r2SCAN+U run on CuCs3O3 (No. 61) finished: mass density = 5.35 g/cm3, energy above the convex hull of competing phases = 50 meV atom⁻¹
r2SCAN+U run on WReO4 (P21212) finished: mass density = 11.22 g/cm3, energy above the convex hull of competing phases = 82 meV atom⁻¹
r2SCAN+rVV10 run on Ga3Er5 (No. 193) finished: mass density = 8.75 g/cm3, energy above the convex hull of competing phases = 36 meV atom⁻¹, DOS at the Fermi level = 0.92 per eV per atom
DFT (r2SCAN) run on TaW2 (P42/mmc) finished: mass density = 18.11 g/cm3, cohesive energy = 7.91 eV atom⁻¹, DOS at the Fermi level = 0.739 per eV per atom
r2SCAN+rVV10 run on Au2Hg3Te4 (No. 121) finished: mass density = 8.24 g/cm3, energy above the convex hull of competing phases = 91 meV atom⁻¹, cohesive energy = 2.24 eV atom⁻¹, DOS at the Fermi level = 0.00 per eV per atom
DFT (r2SCAN) run on Nb4Be2C5 (P-3m1) finished: mass density = 6.72 g/cm3, energy above the convex hull of competing phases = 25 meV atom⁻¹, cohesive energy = 7.01 eV atom⁻¹, DOS at the Fermi level = 0.21 per eV per atom
r2SCAN+rVV10 run on Sn5PoTe4 (No. 107) finished: mass density = 6.73 g/cm3, energy above the convex hull of competing phases = 2 meV atom⁻¹, cohesive energy = 3.23 eV atom⁻¹
DFT (r2SCAN) run on In11AuRb6Cs2 (No. 167) finished: mass density = 4.49 g/cm3, energy above the convex hull of competing phases = -4 meV atom⁻¹, cohesive energy = 2.08 eV atom⁻¹